PBE gives Ru2Ni intermetallic (space group P-3m1) (remark: doubtful) an intraband plasma frequency ωp (E ∥ c) of 6.021 eV. PBE predicts that FePtNi2 intermetallic (space group P3m1) has an intraband plasma frequency ωp (E ∥ c) of 4.056 eV, a ⟨ρλ⟩ (orientational average) of 7.396 10⁻¹⁶ Ω m², a bulk resistivity × MFP, basal plane of 5.750 10⁻¹⁶ Ω m² and a bulk resistivity × MFP, c direction of 17.31 10⁻¹⁶ Ω m². PBEsol gives L10 CoPt (space group P4/mmm) (at 4.5 GPa) an intraband plasma frequency ωp (E ∥ c) of 6.707 eV, a ⟨ρλ⟩ (orientational average) of 5.635 10⁻¹⁶ Ω m², a bulk resistivity × MFP, basal plane of 5.261 10⁻¹⁶ Ω m² and a bulk resistivity × MFP, c direction of 6.570 10⁻¹⁶ Ω m². PBEsol predicts that AuPdNi2 (space group I-4m2) has an intraband plasma frequency ωp (E ∥ c) of 5.255 eV, a ⟨ρλ⟩ (orientational average) of 6.539 10⁻¹⁶ Ω m², a bulk resistivity × MFP, basal plane of 6.356 10⁻¹⁶ Ω m² and a bulk resistivity × MFP, c direction of 6.937 10⁻¹⁶ Ω m².